Computed values

DFT (PBEsol) run on Sc8Au6ZnIn (C2/m) finished: average DOS within approximately ±0.4 eV of the Fermi level = 0.836 states/eV per atom
DFT (PBEsol) run on Nd2FeCoO6 (P4/mmm), under 10 GPa finished: mean atomic volume = 10.1 A^3/atom